First-principles data

Compound; Symmetry; Case; Functional; Remark; Substitutional energy [eV]
GaRh₅Sc₂B₂; P4/mbm, No. 127; carbon dopant on a boron site (C(B)), 1 in 8; DFT-r2SCAN; -; 2.0
Nb₅Te₄; I4/m, No. 87; nitrogen dopant on a tellurium site (N(Te)), 1 in 12; DFT-HSE06; -; 1.0
ordered Cd₀.₅Zn₀.₅S; Cm, No. 8; gallium dopant on a cadmium site (Ga(Cd)) (site 1 of 2), 1 in 8; r²SCAN+rVV10; -; 1.3
AlAg₃Au₁₂; P4/mmm, No. 123; mercury dopant on a gold site (Hg(Au)) (site 2 of 5), 1 in 24; DFT-PBEsol; -; 0.6
InZr₂Mg; P4/mmm, No. 123; zinc dopant on an indium site (Zn(In)), 1 in 8; DFT-HSE06; -; 0.7
Ni₄Zr₃Si₄; Immm, No. 71; hafnium dopant on a zirconium site (Hf(Zr)) (12-fold site), 1 in 9; DFT-PBEsol; -; 0.1
Zn₃CdMg₂S₆; Cm, No. 8; chlorine dopant on a sulfur site (Cl(S)) (next to 2 Cd and 2 Zn), 1 in 12; DFT-PBEsol; doubtful: it relaxed to a cell whose proportions differ from the given one's by over 8%; 1.4
ordered Sr₀.₈Ca₀.₂O; I4/m, No. 87; copper dopant on a calcium site (Cu(Ca)), 1 in 4; TM; doubtful: it includes the strain energy of another functional's geometry; 6.1
Ti2MoBi; P4/mmm; Mn substituting for Ti, 1 in 16; DFT-PBEsol; -; 1.3
HgAg₄Ge₂S₇; Cc, No. 9; platinum dopant on a silver site (Pt(Ag)) (site 4 of 4), 1 in 8; PET-OMat-S (machine-learned potential); -; 1.2
Ca3VN3; Cmcm; Cr substituting for V, 1 in 4; DFT-PBEsol; -; 0.9
ordered Ba₀.₅Sr₀.₅AgTeF; P4mm, No. 99; lead dopant on a strontium site (Pb(Sr)), 1 in 4; r²SCAN+SOC; doubtful: it includes the strain energy of another functional's geometry; 4.3
InGaZnO4; R3m; Sc substituting for Zn, 1 in 4; MACE-MPA-0 (machine-learned potential); -; -4.3
HgCuF₅; P1̄, No. 2; bromine dopant on a fluorine site (Br(F)) (next to 2 Cu), 1 in 20; SevenNet-l3i5 (machine-learned potential); -; 1.7
MgLa2Zn3Al4; C222; Hg substituting for Al (site 1 of 3), 1 in 12; DFT-r2SCAN; -; 0.3
ordered InP₀.₇₅As₀.₂₅; Pmm2, No. 25; germanium dopant on an arsenic site (Ge(As)), 1 in 4; DFT-PBEsol; -; 1.2
ThCo2P2; P4/nmm; Sb substituting for P (4-fold site), 1 in 12; vdW-DF2; -; 2.3
rock-salt SnSe; Fm-3m; Rh substituting for Sn, 1 in 27; DFT-PBEsol; doubtful; 1.8
InCa₃NSb₂; Immm, No. 71; tellurium dopant on an antimony site (Te(Sb)), 1 in 10; r²SCAN+SOC; doubtful: it includes the strain energy of another functional's geometry; -1.3
RhCo8S8; I4/mmm; P substituting for S (5-fold site), 1 in 16; PET-OMat-S (machine-learned potential); -; 0.0
VLiSe₂; R3m, No. 160; iron dopant on a vanadium site (Fe(V)), 1 in 7; DFT-r2SCAN; doubtful: the cells may be in different spin or electronic states, so their differences needn't come from the stated change; 0.2
In₅CoSc; P4/mmm, No. 123; copper dopant on a cobalt site (Cu(Co)), 1 in 4; DFT-HSE06; doubtful; -0.2
W₃V₂C₂N₃; P3m1, No. 156; antimony dopant on a tungsten site (Sb(W)) (site 3 of 3), 1 in 12; r²SCAN+SOC; doubtful: it includes the strain energy of another functional's geometry; 6.2
A15 Cr3Ir; -; Bi on the Ir site, 1 in 8; MACE-MPA-0 (machine-learned potential); -; 2.9
NbRh5Si; P4/mmm; Fe substituting for Rh (11-fold site), 1 in 20; DFT-r2SCAN; -; 0.8
ordered Hg₀.₆Zn₀.₄Te; Cm, No. 8; chlorine dopant on a tellurium site (Cl(Te)) (site 4 of 5), 1 in 15; SOGGA; doubtful: it includes the strain energy of another functional's geometry; 0.4
GeSi2; Pmna; B substituting for Si (next to 4 Si), 1 in 16; DFT-PBEsol; -; 0.7
B2 AlRh; -; antimony dopant on an aluminum site (Sb(Al)), 1 in 16; DFT-HSE06; -; 3.4
SnZr₆Mg; P6̄m2, No. 187; tantalum dopant on a zirconium site (Ta(Zr)) (site 1 of 2), 1 in 18; vdW-DF-C09; doubtful: it includes the strain energy of another functional's geometry; 0.7
NaIBr₂; P6₃/mmc, No. 194; tellurium dopant on a bromine site (Te(Br)), 1 in 16; r²SCAN+D3(BJ)-ATM; -; 1.9
hexagonal YGaO3; P63cm; Cu substituting for Ga, 1 in 6; DFT-r2SCAN; -; 4.0
Cr₂₃C₆; Fm3̄m, No. 225; magnesium dopant on a chromium site (Mg(Cr)) (4-fold site), 1 in 23; MS-B86bl; doubtful: it includes the strain energy of another functional's geometry; 1.5